Simulation summary

At the r²SCAN with HSE06 band edges level, a ScSi/Si(111) Schottky junction, with segregated Zr (remark: this method failed its lab check) shows a Schottky barrier Φ$_n$ of 0.39 eV and a Schottky barrier Φ$_p$ of 0.73 eV.